Calculated properties

formula; space group; functional; net magnetic moment [μB per atom]
Li4HgAs2; C2/m; r2SCAN; 0.00
NbLuBa2O6; C2/m, no. 12; r2SCAN; 0.00
Cr2FeNaO8; C2/m, no. 12; PBE; 0.00
arsenic triiodide; Pnma, no. 62; r2SCAN+rVV10; 0.00
HfMnAg2Se4; I-42m, no. 121; PBE; 0.00
BaMg2BeSe4; Ama2; HSEsol; 0.00
FeKCl3; Pnma, no. 62; r2SCAN+rVV10; 0.00
Cr5InS8; Cm, no. 8; r2SCAN; 0.00
AgBa2GaO4; P4/mmm; r2SCAN+rVV10; 0.00
Sr2Na2NCl3; R-3m, no. 166; r2SCAN; 0.00
Hf5WOs4; P4/mmm; PBE; 0.00
Co2VTaSb2; I-42d, no. 122; PBE; 0.33